| Formula | Space group | Case | Method | Maximum first-shell Ni–neighbour separation r_max [Å] | Lattice strain perpendicular to the (001) planes [%] |
|---|---|---|---|---|---|
| Ni2Cl3Br | C2/m | +3% biaxial strain in the (001) plane | rev-vdW-DF2 | 2.531 | -2.119 |